Simulation summary

Within DFT (r2SCAN), LaAs5 (space group P21/m, monoclinic) is found to have a number of 5d electrons per lanthanum atom in filled states of 1.9, a La 5d-band center vs. VBM (occupied states) of -3.16 eV, a number of 4f electrons per lanthanum atom in filled states of 0.2, a La 4f-band center vs. VBM (occupied states) of -1.76 eV, a number of 4s electrons per arsenic atom in filled states of 1.7 and an As 4s-band center vs. VBM (occupied states) of -11.10 eV.

Within DFT (r2SCAN), Mn2Pd8Sb (space group C2/m, monoclinic) is found to have a number of 3d electrons per manganese atom in filled states of 5.4, a Mn 3d-band center vs. EF (occupied states) of -3.20 eV, a number of 4d electrons per palladium atom in filled states of 9.4, a Pd 4d-band center vs. EF (occupied states) of -2.83 eV, a number of 5s electrons per antimony atom in filled states of 1.6 and a Sb 5s-band center vs. EF (occupied states) of -10.21 eV.

Within DFT (r2SCAN), Sc3Ni2Cu (space group P4/mmm, tetragonal) is found to have a number of 3d electrons per scandium atom in filled states of 2.0, a Sc 3d-band center vs. EF (occupied states) of -2.11 eV, a number of 3d electrons per nickel atom in filled states of 8.9, a Ni 3d-band center vs. EF (occupied states) of -2.13 eV, a number of 3d electrons per copper atom in filled states of 9.7 and a Cu 3d-band center vs. EF (occupied states) of -3.31 eV.

La2Al2Ge3 (space group C2/m) was studied in DFT (r2SCAN), where its number of 5d electrons per lanthanum atom in filled states equals 2.1, its La 5d-band center vs. EF (occupied states) equals -2.66 eV, its number of 4f electrons per lanthanum atom in filled states equals 0.2, its La 4f-band center vs. EF (occupied states) equals -1.80 eV, its number of 3p electrons per aluminum atom in filled states equals 1.8 and its Al 3p-band center vs. EF (occupied states) equals -4.51 eV.

Within DFT (r2SCAN), SmPdSb (space group P63/mmc) is found to have a number of 5p electrons per antimony atom in filled states of 3.8 and a Sb 5p-band center vs. EF (occupied states) of -3.41 eV.

Within r²SCAN+rVV10, Sc6SnSb5 (space group C2/m, monoclinic) is found to have a number of 3d electrons per scandium atom in filled states of 1.8, a Sc 3d-band center vs. EF (occupied states) of -1.74 eV, a number of 5s electrons per tin atom in filled states of 1.5, a Sn 5s-band center vs. EF (occupied states) of -6.96 eV, a number of 5p electrons per tin atom in filled states of 3.3 and a Sn 5p-band center vs. EF (occupied states) of -1.34 eV.

Ca3Hf2TaN6 (space group C2/m, monoclinic) was studied in DFT (r2SCAN), where its number of 5d electrons per hafnium atom in filled states equals 2.1, its Hf 5d-band center vs. EF (occupied states) equals -4.64 eV, its number of 5d electrons per tantalum atom in filled states equals 2.8, its Ta 5d-band center vs. EF (occupied states) equals -4.99 eV, its number of 2p electrons per nitrogen atom in filled states equals 4.4 and its N 2p-band center vs. EF (occupied states) equals -4.22 eV.

Within r²SCAN+rVV10, C7H7N3O2 (space group Pc, monoclinic) is found to have a number of 2p electrons per carbon atom in filled states of 2.8, a C 2p-band center vs. VBM (occupied states) of -5.18 eV, a number of 1s electrons per hydrogen atom in filled states of 0.6, a H 1s-band center vs. VBM (occupied states) of -6.61 eV, a number of 2p electrons per oxygen atom in filled states of 4.4 and an O 2p-band center vs. VBM (occupied states) of -4.13 eV.

AgAs2O6 (space group C2/c, monoclinic) was studied in DFT (r2SCAN), where its number of 4d electrons per silver atom in filled states equals 9.4, its Ag 4d-band center vs. VBM (occupied states) equals -2.59 eV, its number of 4s electrons per arsenic atom in filled states equals 0.5, its As 4s-band center vs. VBM (occupied states) equals -9.72 eV, its number of 4p electrons per arsenic atom in filled states equals 1.2 and its As 4p-band center vs. VBM (occupied states) equals -5.78 eV.

Within r²SCAN+rVV10, La3PtSb (space group Pnma, orthorhombic) is found to have a number of 5d electrons per lanthanum atom in filled states of 2.1, a La 5d-band center vs. EF (occupied states) of -2.08 eV, a number of 4f electrons per lanthanum atom in filled states of 0.2, a La 4f-band center vs. EF (occupied states) of -2.14 eV, a number of 5d electrons per platinum atom in filled states of 8.8 and a Pt 5d-band center vs. EF (occupied states) of -3.72 eV.

Within r²SCAN+U+rVV10, CsYCo2Br8 (space group C2/m) is found to have a number of 5p electrons per cesium atom in filled states of 6.0, a Cs 5p-band center vs. VBM (occupied states) of -6.79 eV, a number of 4d electrons per yttrium atom in filled states of 1.6, a number of 3d electrons per cobalt atom in filled states of 7.3, a Co 3d-band center vs. VBM (occupied states) of -3.41 eV and a number of 4p electrons per bromine atom in filled states of 5.5.

CaNiTi(PO4)3 (space group R3c) was studied in r²SCAN+U, where its number of 3d electrons per nickel atom in filled states equals 8.0, its Ni 3d-band center vs. EF (occupied states) equals -2.99 eV, its number of 3d electrons per titanium atom in filled states equals 1.9, its Ti 3d-band center vs. EF (occupied states) equals -4.48 eV, its number of 3p electrons per phosphorus atom in filled states equals 1.0 and its P 3p-band center vs. EF (occupied states) equals -5.46 eV.

Within DFT (r2SCAN), MgZr2Ga2 (space group P4/mbm) is found to have a number of 4d electrons per zirconium atom in filled states of 3.2, a Zr 4d-band center vs. EF (occupied states) of -1.78 eV, a number of 4s electrons per gallium atom in filled states of 1.1, a Ga 4s-band center vs. EF (occupied states) of -6.84 eV, a number of 4p electrons per gallium atom in filled states of 2.6 and a Ga 4p-band center vs. EF (occupied states) of -2.51 eV.

Within r²SCAN+U, Ba2MnIrO6 (space group Fm-3m) is found to have a number of 5p electrons per barium atom in filled states of 5.9, a Ba 5p-band center vs. VBM (occupied states) of -11.60 eV, a number of 3d electrons per manganese atom in filled states of 5.1, a Mn 3d-band center vs. VBM (occupied states) of -2.86 eV, a number of 5d electrons per iridium atom in filled states of 6.1 and an Ir 5d-band center vs. VBM (occupied states) of -5.52 eV.

Within DFT (r2SCAN), Fr2SiF6 (space group Fm-3m, cubic) is found to have a number of 3p electrons per silicon atom in filled states of 0.6, a Si 3p-band center vs. VBM (occupied states) of -3.75 eV, a number of 2p electrons per fluorine atom in filled states of 5.7 and a F 2p-band center vs. VBM (occupied states) of -1.58 eV.

Within r²SCAN+rVV10, C16H6N4O4 (space group P21, monoclinic) is found to have a number of 2p electrons per nitrogen atom in filled states of 2.6 and a N 2p-band center vs. VBM (occupied states) of -4.71 eV.